DFT results

Formula & Space group & Method & Remark & Mixing energy relative to Zn2CdHgSe4 and Zn2CdHgTe4 in the I-42m structure [meV per atom] \\
\hline
Zn2CdHgTe2Se2 & C2 & PBEsol+D3 & doubtful: it includes the strain energy of another functional's geometry & 7.838 \\